Simulation summary

Experimentally, SiO2 (α-quartz, P3121) at ambient pressure has a band gap of 8.9 eV. When alpha-quartz SiO2 [P3221] (at 4.5 GPa) is calculated with PBEsol, the calculated band-gap energy is 5.98 eV.
We ran OFR2 on corundum-type divanadium trioxide (-3.6% equibiaxial strain in (10-10)) and found that its magnetic moment is 0.80 μ_B/atom.
When Na2PdH6 [No. 225] (+2% uniaxial deformation along [001]) is calculated with PET-MAD-S 1.6 (machine-learned potential), the mean atomic volume is 10.9 Å3/atom.
When MgAu2Se4 [I41/a] is calculated with r2SCAN+D3(BJ), the directionally averaged hole effective mass (harmonic mean) is 0.815 m_0.
When TiTa2Mo5 [No. 139] is calculated with r2SCAN, the mean atomic volume is 16.1 Å3/atom.
When C49 TiSi2 [Cmcm] (-2% biaxial strain in the (100) plane) is calculated with PBEsol (remark: without LO-TO splitting), the highest optical phonon frequency at Γ is 480 cm^-1.
We ran TM on Ba2MnZn2As2O2 [I4/mmm] (+0.5% biaxial strain in the (001) plane) and found that its calculated band-gap energy is 0.00 eV.
As measured, YPd2B2C (I4/mmm) has a band gap of 0 eV (a metal, no gap). We ran r2SCAN-L on yttrium palladium borocarbide [No. 139] and found that its calculated band-gap energy is 0.00 eV.